Computed values

Nb at the Zr position paired with interstitial F in monoclinic zirconia (P21/c, monoclinic) (charge +1, spin 1/2, about C1 symmetry, nucleus: Zr with 7 O at 2.07 to 2.29 Å and 1 F at 2.25 Å, 2.22 Å from the atom with the most spin) was studied in DD-PBE0 on HSE06 geometries (remark: a lower, rearranged state exists), where its quadrupole coupling eQVzz/h of ⁹¹Zr equals 25.4 MHz and its net spin on the atom (in its Voronoi cell) equals -0.003 electrons.